Q: What does optB88-vdW give for tetragonal potassium trifluoroargentate(II) (KAgF3) in I4/mcm?
A: The near-Fermi-level density of states (DOS, window half-width ≈ 0.2 eV) is 0.249 states/eV per atom.

Task: estimate the optB88-vdW result for trigonal BiTaC2 in P3m1.
Answer: near-Fermi-level density of states (DOS, window half-width ≈ 0.4 eV) 0.335 states/eV per atom